Compound; Symmetry; Case; Functional; Result; lab value
rhombohedral Sn2Ge3SeTe4; No. 160; (11-20) in-plane biaxial strain of -1.6%; rev-vdW-DF2; calculated direct band gap 0.469 eV; -
rhombohedral NaScSe2; No. 160; -; LDA+SOC; calculated direct band gap 1.605 eV; -
cubic Sr3GeO5; No. 215; -; r²SCAN+rVV10; calculated direct band gap 2.777 eV; -
K2S; P42/mnm; -; PBEsol; calculated direct band gap 1.517 eV; -
orthorhombic Sn2Cd2SSe3; No. 25; using the Pb2Sn2SSe3 cell parameters; HISS; calculated direct band gap 1.195 eV; -
rock-salt gallium mononitride; -; -; TM; calculated direct band gap 2.702 eV; GaN (P63mc): band gap 3.5 eV (bulk)
orthorhombic Mg2OS; No. 59; at a pressure of 2 GPa; ωB97X; calculated direct band gap 9.439 eV; -
tetragonal indium(II) oxide; No. 139; -; M06-HF; calculated direct band gap 7.811 eV; -
cubic BiNa2K; No. 225; using the KNa2Sb cell parameters; B3PW91; calculated direct band gap 1.222 eV; -
4H-Ge; P63/mmc; +1.2% biaxial strain in the (11-20) plane; HSE06; calculated direct band gap 0.337 eV; -
cubic MgS2; No. 205; -; r²SCAN; calculated direct band gap 2.964 eV; -
orthorhombic CdCs2S2; No. 72; -; r²SCAN50; calculated direct band gap 5.745 eV; -
TiSn2S3Se3; P3m1; -; GW (G0W0 from r²SCAN); calculated direct band gap 1.302 eV; -
trigonal RhKTe2; No. 164; -; HSE06; calculated direct band gap 1.503 eV; -
rhombohedral GaIn3Se2S2; No. 160; under uniaxial strain of +3% in the [11-20] direction; r²SCAN+rVV10; calculated direct band gap 0.866 eV; -
In2BAlSb2P2; P1; -; MS1; calculated direct band gap 0.675 eV; -
MgBiO3; R3; -; PBEsol; calculated direct band gap 1.397 eV; -
β-Y2Si2O7; C2/m; -; HSE06; calculated direct band gap 6.595 eV; -
tetragonal Ga2MgGeN4; No. 121; under uniaxial strain of -1.5% in the [001] direction; HSE06; "calculated direct band gap 3.422 eV; elastic strain energy 1.060 meV per atom; axial stress under uniaxial loading (tensile positive) -1.917 GPa"; -
cubic PbPdHf; No. 216; -; r²SCAN0; calculated direct band gap 2.548 eV; -
rhombohedral InAg2NaCl6; No. 146; (0001) in-plane biaxial strain of -4.5%; WC; calculated direct band gap 1.362 eV; -
CdHgS2; Pmc21; on the lattice of MgHgS2; r²SCANh; calculated direct band gap 1.375 eV; -
trigonal SrBaSeSO8; No. 156; biaxially strained by +1% in the (10-10) plane, cell otherwise fixed; r²SCAN+SOC; calculated direct band gap 4.872 eV; -
tetragonal plumbic oxide; No. 87; uniaxially strained by -4.5% along [110], zero transverse strain; DSH+SOC; calculated direct band gap 2.719 eV; -